With HSE, we obtain for a (11-20) slab of LiRuO3 (space group R-3c) (film 7.6 angstroms in thickness) a near-Fermi-level density of states (DOS, window half-width ≈ 0.2 eV) of 0.343 states/eV per atom.

With r²SCAN, we obtain for Ta2NbWC4 (space group P4mm) a near-Fermi-level density of states (DOS, window half-width ≈ 0.2 eV) of 0.345 states/eV per atom.

With GGA-PBEsol, we obtain for a (0 1 0) slab of TiRuSi (space group Pnma) (film 3.9 angstroms in thickness) a near-Fermi-level density of states (DOS, window half-width ≈ 0.2 eV) of 0.699 states/eV per atom.

With HSE, we obtain for a (1 0 0) slab of Ag2Al (space group P4/nmm) (film 8.6 angstroms in thickness) a near-Fermi-level density of states (DOS, window half-width ≈ 0.2 eV) of 0.268 states/eV per atom.

With r²SCAN, we obtain for BaAuSn (space group P63/mmc) a near-Fermi-level density of states (DOS, window half-width ≈ 0.2 eV) of 0.926 states/eV per atom.

With HISS, we obtain for a (0 0 1) slab of Hf2CuSi4 (space group Cmcm) (film 9.1 angstroms in thickness) a near-Fermi-level density of states (DOS, window half-width ≈ 0.2 eV) of 0.337 states/eV per atom.

With GGA-PBEsol, we obtain for Ag4Al3 (space group R-3m) a near-Fermi-level density of states (DOS, window half-width ≈ 0.2 eV) of 0.260 states/eV per atom.

With GGA-PBEsol, we obtain for FePdNi3 (space group P-1) a near-Fermi-level density of states (DOS, window half-width ≈ 0.2 eV) of 0.916 states/eV per atom, a spin polarization around the Fermi energy of -64.35 %, an arithmetic mean of the Voigt and Reuss shear moduli of 90.41 GPa, a Hill Young's modulus EH of 237.8 GPa, a maximum local spin moment of 2.858 μB and a Voigt-Reuss-Hill Poisson ratio ν_VRH of 0.315.